Simulation summary

## α-cristobalite SiO2(101) with 4.9 single silanols per nm², reaction O-Co(C5H5)* + N2H4 → O-Co(NHNH2)* + CpH (co-reactant's ligand exchange; following O-H* + CoCp2 → O-Co(C5H5)* + CpH; the grafted Co is bonded to one O and one OH of the surface), 1.63 nm² cell
transition-state theory on ωB97M-V//r²SCAN+rVV10 results
remark: r2SCAN+rVV10 missed its lab check on barriers; a lower path may exist; a spin crossing wasn't calculated; the reference surface isn't in its lowest form; this method's largest rise lies between other states
log10[k(100 °C)/s⁻¹], starting from the adsorbed state: -14.5
log10[k(200 °C)/s⁻¹], starting from the adsorbed state: -8.7
log10[k(300 °C)/s⁻¹], starting from the adsorbed state: -4.9
log10[k(400 °C)/s⁻¹], starting from the adsorbed state: -2.3